First-principles data

* the gas-phase dissociation Mg(OH)(Me-amd) → Mg(Me-amd) + OH, Me-amd: N,N'-dimethylacetamidinato: r²SCAN-D4//ωB97X-D3(BJ) (remark: not checked against measurements) bond dissociation energy at 0 K 4.71 eV
* gas-phase dissociation VH(NHMe)3 → V(NHMe)3 + H: CCSD(T)//ωB97X-D3(BJ) (remark: not checked against measurements; some of this molecule's thresholds have a large triples correction) bond dissociation energy at 0 K 2.59 eV
* gas-phase dissociation CuCp(N2) → CuCp + N2: CCSD(T)//ωB97X-D3(BJ) (remark: not checked against measurements; some of this molecule's thresholds have a large triples correction) bond dissociation energy at 0 K 1.24 eV
* gas-phase dissociation SeCl(OSiMe3) → SeCl + OSiMe3: ωB97M-V//ωB97X-D3(BJ) (remark: not checked against measurements) bond dissociation energy at 0 K 2.81 eV
* gas-phase dissociation Mo(C2Me2)(CO)5 → Mo(C2Me2)(CO)4 + CO, C2Me2: 2-butyne: ωB97M-V//ωB97X-D3(BJ) (remark: not checked against measurements) bond dissociation energy at 0 K 0.84 eV
* gas-phase dissociation Co(CO)2(NO)(PMe3) → Co(CO)2(NO) + PMe3: PBE0-D3(BJ)//ωB97X-D3(BJ) (remark: not checked against measurements) bond dissociation energy at 0 K 1.80 eV
* the gas-phase dissociation CrO2Et2 → Cr(O)Et2 + O: r²SCAN-D4//ωB97X-D3(BJ) (remark: not checked against measurements; the double hybrid and the other functionals disagree) bond dissociation energy at 0 K 5.89 eV
* gas-phase TaCl<sub>4</sub>Br fragmenting into TaCl<sub>4</sub> and atomic bromine: CCSD(T)//ωB97X-D3(BJ) (remark: not checked against measurements) bond dissociation energy at 0 K 2.91 eV